Computed values

amorphous InGaZnO4, O atom (bonded to 1 In and 2 Ga; 3.43 Å from the defect) at an O vacancy (charge +2; the missing O was bonded to 1 In and 2 Ga; nearest metals Ga at 1.9 Å, Ga at 2.2 Å, In at 2.3 Å, Zn at 2.8 Å and Zn at 2.9 Å)
functional: r2SCAN meta-GGA
remark: not checked against measurements; a learned potential made the glass; without the cell's charged background, about 0.2 eV higher per unit of positive charge; with the core hole its sign may differ
initial-state ΔBE(O 1s) vs. the O mean in the defect-free film: 0.17 eV
initial-state oxygen 1s core-electron binding energy minus that of the same atom without the defect: -0.25 eV